Simulation summary

At the r²SCAN with HSE06 band edges level, Ga on Ge's site in Li2GeF6 (P42/mnm) (in the growth that favours it most) (remark: further charges may be stable) shows a defect formation energy ΔHD,q (q = 0, EF = EV) of 0.52 eV and a defect formation energy ΔHD,q (q = -1, EF = EV) of 3.76 eV.
According to r²SCAN with HSE06 band edges, P on C's site in 15R-SiC (R3m) (site 3a at 0 0 0.32, in the growth that favours it most) has a defect formation energy ΔHD,q (q = +1, EF = EV) of -0.07 eV and a defect formation energy ΔHD,q (q = 0, EF = EV) of 2.74 eV.
At the r²SCAN with HSE06 band edges level, a vacant Hf site in perovskite SrHfS3 (Pnma) (growth conditions most conducive to defect formation) shows a defect formation energy ΔHD,q (q = -2, EF = EV) of 5.35 eV and a defect formation energy ΔHD,q (q = -4, EF = EV) of 7.22 eV.
At the r²SCAN with HSE06 band edges level, Cu on the In site in CuInW2O8 (C2/c) (growth conditions most conducive to defect formation) (remark: further charges may be stable) shows a defect formation energy ΔHD,q (q = -1, EF = EV) of 0.86 eV and a defect formation energy ΔHD,q (q = -2, EF = EV) of 1.37 eV.
According to r²SCAN with HSE06 band edges, Si on Al's site in CuAlGeS4 (I-4) (in the growth that favours it most) has a defect formation energy ΔHD,q (q = +1, EF = EV) of -0.77 eV, a defect formation energy ΔHD,q (q = -1, EF = EV) of 3.75 eV, a defect formation energy ΔHD,q (q = -2, EF = EV) of 6.53 eV and a defect formation energy ΔHD,q (q = -3, EF = EV) of 9.44 eV.
According to r²SCAN+rVV10 with HSE06 band edges, a vacant Te site in ScSb3Te6 (R-3m) (6c site at fractional coordinates (0, 0, 0.21), growth optimized for forming this defect) (remark: further charges may be stable) has a defect formation energy ΔHD,q (q = +2, EF = EV) of 0.19 eV and a defect formation energy ΔHD,q (q = 0, EF = EV) of 1.33 eV.
At the r²SCAN+rVV10 with HSE06 band edges level, substitutional Zn on the Cu site in Cu2MgGeTe4 (I-42m) (growth conditions most conducive to defect formation) shows a defect formation energy ΔHD,q (q = +1, EF = EV) of -0.05 eV and a defect formation energy ΔHD,q (q = 0, EF = EV) of 0.80 eV.
According to r²SCAN+rVV10 with HSE06 band edges, substitutional O on the P site in Sr2ZnSbP (P21/m) (growth conditions most conducive to defect formation) has a defect formation energy ΔHD,q (q = +1, EF = EV) of 0.91 eV, a defect formation energy ΔHD,q (q = 0, EF = EV) of 1.53 eV and a defect formation energy ΔHD,q (q = -1, EF = EV) of 2.36 eV.
At the r²SCAN with HSE06 band edges level, Si vacancy in Ir3Si5 (P21/c) (site 4e at 0.26 0.51 0.71, in the growth that favours it most) shows a defect formation energy ΔHD,q (q = -4, EF = EV) of 4.56 eV.
According to r²SCAN with HSE06 band edges, substitutional Eu on the Ag site in BaAgScS3 (Pnma) (growth conditions most conducive to defect formation) (remark: further charges may be stable) has a defect formation energy ΔHD,q (q = +1, EF = EV) of 2.02 eV.
At the r²SCAN+rVV10 with HSE06 band edges level, substitutional Mg on the Ga site in chalcopyrite AgGaSe2 (growth conditions most conducive to defect formation) shows a defect formation energy ΔHD,q (q = 0, EF = EV) of 1.01 eV and a defect formation energy ΔHD,q (q = -1, EF = EV) of 1.06 eV.
According to r²SCAN with HSE06 band edges, Ga on the P site in Ca3Ga2P4 (C2/c) (8f position, fractional coordinates 0.11, 0.33, 0.48, synthesis conditions most favouring the defect) has a defect formation energy ΔHD,q (q = +2, EF = EV) of 2.08 eV, a defect formation energy ΔHD,q (q = +1, EF = EV) of 2.08 eV, a defect formation energy ΔHD,q (q = 0, EF = EV) of 2.30 eV, a defect formation energy ΔHD,q (q = -1, EF = EV) of 2.77 eV and a defect formation energy ΔHD,q (q = -2, EF = EV) of 3.91 eV.
According to r²SCAN with HSE06 band edges, interstitial H in AgSnO(PO4) (C2/c) (at the chemical potentials of the host's decomposition phases) (remark: further charges may be stable) has a defect formation energy ΔHD,q (q = +1, EF = EV) of -0.52 eV and a defect formation energy ΔHD,q (q = -1, EF = EV) of 5.44 eV.
According to r²SCAN+rVV10 with HSE06 band edges, a native Sr interstitial in antiperovskite Sr3SnO (growth conditions most conducive to defect formation) (remark: further charges may be stable) has a defect formation energy ΔHD,q (q = +2, EF = EV) of 4.63 eV, a defect formation energy ΔHD,q (q = +1, EF = EV) of 4.79 eV and a defect formation energy ΔHD,q (q = 0, EF = EV) of 4.95 eV.
According to r²SCAN with HSE06 band edges, a vacant O site in LuTaO4 (I41/a) (growth conditions most conducive to defect formation) (remark: further charges may be stable) has a defect formation energy ΔHD,q (q = +2, EF = EV) of -5.82 eV, a defect formation energy ΔHD,q (q = +1, EF = EV) of -2.27 eV and a defect formation energy ΔHD,q (q = 0, EF = EV) of 1.86 eV.
According to r²SCAN+rVV10 with HSE06 band edges, a vacant Al site in Ga4AlSb5 (R3m) (growth conditions most conducive to defect formation) has a defect formation energy ΔHD,q (q = +1, EF = EV) of 2.54 eV, a defect formation energy ΔHD,q (q = 0, EF = EV) of 2.55 eV, a defect formation energy ΔHD,q (q = -1, EF = EV) of 2.57 eV, a defect formation energy ΔHD,q (q = -2, EF = EV) of 2.78 eV and a defect formation energy ΔHD,q (q = -3, EF = EV) of 3.33 eV.
According to r²SCAN with HSE06 band edges, interstitial Ti in B-Ta2O5 (growth conditions most conducive to defect formation) has a defect formation energy ΔHD,q (q = +4, EF = EV) of -13.70 eV, a defect formation energy ΔHD,q (q = +3, EF = EV) of -10.26 eV, a defect formation energy ΔHD,q (q = +2, EF = EV) of -6.51 eV, a defect formation energy ΔHD,q (q = +1, EF = EV) of -2.52 eV, a defect formation energy ΔHD,q (q = 0, EF = EV) of 1.67 eV and a defect formation energy ΔHD,q (q = -1, EF = EV) of 6.41 eV.
At the r²SCAN+rVV10 with HSE06 band edges level, substitutional C on the P site in Ba3SnP3 (P21/c) (crystallographic site 4e at (0.17, 0.13, 0.43), synthesis conditions most favoring the defect) shows a defect formation energy ΔHD,q (q = +1, EF = EV) of 3.48 eV, a defect formation energy ΔHD,q (q = 0, EF = EV) of 3.60 eV and a defect formation energy ΔHD,q (q = -1, EF = EV) of 3.93 eV.
According to r²SCAN+rVV10 with HSE06 band edges, a vacant Te site in HgZn2Te3 (Cc) (4a site (0.14, 0.09, 0.39), most favorable growth conditions for the defect) has a defect formation energy ΔHD,q (q = +2, EF = EV) of 1.09 eV, a defect formation energy ΔHD,q (q = +1, EF = EV) of 1.97 eV, a defect formation energy ΔHD,q (q = 0, EF = EV) of 1.77 eV, a defect formation energy ΔHD,q (q = -1, EF = EV) of 2.81 eV and a defect formation energy ΔHD,q (q = -2, EF = EV) of 3.47 eV.
According to r²SCAN+rVV10 with HSE06 band edges, N vacancy in C15H15NO8 (P-1) (in equilibrium with the phases into which the crystal would decompose) has a defect formation energy ΔHD,q (q = +1, EF = EV) of 0.69 eV, a defect formation energy ΔHD,q (q = 0, EF = EV) of 0.63 eV and a defect formation energy ΔHD,q (q = -1, EF = EV) of 3.55 eV.
According to r²SCAN+rVV10 with HSE06 band edges, O on Sb's site in Ga4GeSb2Te (I-42m) (in the growth that favours it most) has a defect formation energy ΔHD,q (q = +1, EF = EV) of 2.17 eV, a defect formation energy ΔHD,q (q = -1, EF = EV) of 2.76 eV, a defect formation energy ΔHD,q (q = -2, EF = EV) of 4.19 eV and a defect formation energy ΔHD,q (q = -3, EF = EV) of 5.04 eV.
At the r²SCAN with HSE06 band edges level, S on O's site in WO3 (P-421m) (site 4e at 0.24 0.74 0.51, in the growth that favours it most) (remark: further charges may be stable; The perfect crystal gains by a distortion that a defect or a carrier set off in another calculation, so it is probably unstable at 0 K, and these numbers are for the undistorted form) shows a defect formation energy ΔHD,q (q = +4, EF = EV) of -6.65 eV, a defect formation energy ΔHD,q (q = +2, EF = EV) of -2.20 eV, a defect formation energy ΔHD,q (q = +1, EF = EV) of -0.36 eV and a defect formation energy ΔHD,q (q = 0, EF = EV) of 1.53 eV.
At the r²SCAN with HSE06 band edges level, substitutional Li on the Ca site in Ca2MgO3 (P-3m1) (growth conditions most conducive to defect formation) (remark: further charges may be stable) shows a defect formation energy ΔHD,q (q = +1, EF = EV) of 1.91 eV, a defect formation energy ΔHD,q (q = 0, EF = EV) of 1.12 eV and a defect formation energy ΔHD,q (q = -1, EF = EV) of 2.19 eV.
At the r²SCAN with HSE06 band edges level, S vacancy in Li2CdSiS4 (Pmn21) (site 4b at 0.22 0.83 0.88, in the growth that favours it most) (remark: further charges may be stable) shows a defect formation energy ΔHD,q (q = +2, EF = EV) of -1.53 eV, a defect formation energy ΔHD,q (q = +1, EF = EV) of 0.09 eV, a defect formation energy ΔHD,q (q = 0, EF = EV) of 1.76 eV, a defect formation energy ΔHD,q (q = -1, EF = EV) of 5.24 eV and a defect formation energy ΔHD,q (q = -2, EF = EV) of 9.15 eV.